Compound  Space group  Theory  Remark  Result
Mn2N  P63/mmc  HSE  without LO-TO splitting  top optical phonon 637 cm⁻¹
monoclinic BiSbSTe2  P2/m  PET-OMat-S+D3(BJ) (machine-learned potential)  -  shear modulus (Hill average) 19.19 GPa; Young's modulus (Hill average) 48.86 GPa; highest zone-centre vibration of the computed cell 202.9 cm⁻¹; Poisson's ratio (Hill average) 0.273